DFT results

HISS predicts that intermetallic MgPtPdAu (No. 47) has a N(E) within ~0.4 eV of E<sub>F</sub> of 0.337 states/eV per atom.
r²SCAN gives a neutral Zn vacancy (site 3 of 3) in La2CuZn4Al3 (P-4m2) (30-atom cell) a N(E) within ~0.4 eV of E<sub>F</sub> of 0.486 states/eV per atom.
TM gives intermetallic AuInSn (No. 216) (remark: doubtful) a N(E) within ~0.4 eV of E<sub>F</sub> of 0.333 states/eV per atom.
HISS predicts that a Pb-for-Ga substitution (Pb<sub>Ga</sub>) (11-fold site) in intermetallic Ti<sub>2</sub>RhGa<sub>3</sub> (No. 194) (1 in 18) has a N(E) within ~0.4 eV of E<sub>F</sub> of 0.343 states/eV per atom.